Calculated properties

Within DD-r2SCAN, the carbon–scandium complex (C_N–Sc_Al) in wurtzite aluminum nitride (lowest-energy configuration for each charge state) (remark: the pair may not be bound; not checked against measurements) is found to have a lowest eigenvalue of the elastic dipole tensor in charge state -1, with the Fermi level at the VBM (positive for lattice expansion) of 3.0 eV, an intermediate principal component of the defect elastic dipole in charge state -1, Fermi energy at the valence-band maximum, positive for a defect that expands the host of 22.5 eV and a largest elastic dipole eigenvalue at charge -1, Fermi energy at the valence-band maximum (positive if the lattice expands) of 22.5 eV.

Within HSE06 on r2SCAN geometries, an O atom (bonded to 3 In; 2.72 Å from the defect) at interstitial H (charge +1; as a hydroxyl; nearest metals In at 2.6 Å, In at 2.7 Å, In at 2.8 Å, In at 2.9 Å and In at 2.9 Å) in amorphous In2O3 (remark: such values missed their lab check; a learned potential made the glass) is found to have a ¹⁷O quadrupolar coupling constant C_Q of 5.26 MHz.

Within r2SCAN+rVV10, Cl-doped HfS2 (P3̅m1), 5.56% Cl_S, 1.7×10²¹ cm⁻³ (bulk van der Waals crystal, ordered neutral dopants, lattice fixed at undoped-host r2SCAN+rVV10 values, 3m site) (remark: not checked against measurements) is found to have an average bond length around Cl of 2.681 Å, a displacement of the Cl atom from its ideal lattice site of 0.01 Å and a mean bond distance between the atom to be replaced and its first neighbours in the perfect host crystal of 2.539 Å.

Within r2SCAN, Rh migration by the interstitial mechanism in Ta4N5 in I4/m is found to have a Bader charge on Rh at the saddle point of -0.04 e, a Rh magnetic moment at the saddle point of 0 μB, a V_rel (saddle point) of 16.9 Å3 and a d_min(Rh-N) at the TS of 2.00 Å.

A free-standing (111) slab, 0.91 nm thick, of Mo (molybdenum) in #229 (10-atomic-layer film with current flowing along [10-1] at 300 K) was studied in RPBE on rescaled r2SCAN geometries (remark: not checked against measurements), where its ballistic-limit G/W (chemical potential shift Δμ = -0.2 eV) equals 8.67 G₀/nm.

cyclo[CCHCHCHCH] adsorbed on Mo/N-terminated β-Mo2N(001) was studied in rev-vdW-DF2 (remark: this method missed its lab check), where its E_form using CH4 gas and H2 gas as references equals 4.13 eV.

Within ωB97M-V//ωB97X-D3(BJ), the gas-phase abstraction SiH(N(CH3)2)3 + NH2 → Si(N(CH3)2)3 + NH3 is found to have an Eckart κ(T) for the highest transition state at T = 100 °C of 1.8, an Eckart κ(T) for the highest transition state at T = 200 °C of 1.5, an Eckart κ(T) for the highest transition state at T = 300 °C of 1.3 and an Eckart κ(T) for the highest transition state at T = 400 °C of 1.2.

an O vacancy near the interface of Al2O3/SiO2 on the Si(001) substrate (within amorphous SiO2, 2.2 Å from interface 3 (second SiO2/Al2O3 boundary), site bound to 1 Al + 1 Si) was studied in HSE06 (remark: one site in one model; shallow levels aren't counted), where its stable charge state throughout the Si band gap equals 0.00 e.

Within r2SCAN+rVV10, the reaction N-SiH2(NHtBu)* + NH2 → N-SiH2(NH2)* + NHtBu (ligand's substitution by a radical; following N-H* + SiH2(NHtBu)2 → N-SiH2(NHtBu)* + tBuNH2; the grafted Si is bonded to one NH of the surface) on β-Si3N4(0001) with 6.0 NH2 and 6.0 NH per nm² (1.50 nm² cell) (remark: not checked against measurements; the surface has already gained unpaired spins) is found to have a precursor-state adsorption energy before reaction (negative = bound) of -0.40 eV.

Within r2SCAN ΔSCF, a Zn atom (neighbours O at 2.01, 2.02, 2.03, 2.11 and 2.35 Å; nearest metal In at 2.84 Å) in a-InZnO (In:Zn = 5:1) (pristine structure from quench run 4) (remark: not checked against measurements; a learned potential made the glass) is found to have a Zn 2p core-level binding energy shift relative to the Zn average in the defect-free film of 0.29 eV.

Within HSE06, a complex of a vanadium dopant on a silicon site and a missing silicon atom in 4H-silicon carbide (hk configuration on Si sites, total magnetic moment 1 μ_B for q = 0 and 2 μ_B for q = -1) (remark: the same atoms are lower as another defect; the spin is unsure; may be a broken-symmetry spin state; such values missed their lab check) is found to have a relaxation energy in charge state 0, from the equilibrium geometry of charge state -1 of 0.27 eV, a SHR in charge state 0, from the geometry of charge state -1 of 4.0, an effective harmonic phonon energy of the q = 0 potential energy curve in the 0/-1 configuration coordinate diagram of 54 meV, a relaxation energy in charge state -1, from the equilibrium geometry of charge state 0 of 0.26 eV, a SHR in charge state -1, from the geometry of charge state 0 of 4.0 and an effective harmonic phonon energy of the q = -1 potential energy curve in the 0/-1 configuration coordinate diagram of 53 meV.

a parallel-plate capacitor of wurtzite-type Al0.86B0.14N(0001) with both Cu(111) plates grounded (8 cation monolayers, chemically ordered with zigzag rows of the minor cation, single-domain state, abrupt contacts to fcc Cu strained onto the film) was studied in RPBE on r2SCAN+rVV10 geometries (remark: the same calculation in r2SCAN+rVV10 missed its lab check; the electrode is strained by up to 6.1%; includes any change in the interface's bonding), where its change in the interfacial barrier EC − EF on ferroelectric switching (P away from minus toward the electrode) equals 0.56 eV.